Computed values

MnCoPt$_2$ in P4/mmm, no. 123 by r²SCAN -> N(E$_F$) 0.38 per eV per atom
La$_2$Pd$_4$GaAs$_3$ in P$\bar{4}$m2, no. 115 by r²SCAN -> N(E$_F$) 0.42 per eV per atom
Nb$_2$VSe$_6$ in P$\bar{1}$, no. 2 by r2SCAN+rVV10 -> N(E$_F$) 0.24 per eV per atom
CrPd14Ga in P4/mmm by r²SCAN -> N(E$_F$) 1.27 per eV per atom